With PET-MAD-S 1.6 (machine-learned potential), we obtain for monoclinic NaCd$_{2}$GaSeS$_{3}$ in #8 a mean atomic volume of 25.0 A^3/atom. With hybrid DFT (HSE06), we obtain for orthorhombic Ba$_{2}$Cu$_{3}$Ga in #25 a formation energy per atom of -0.11 eV per atom.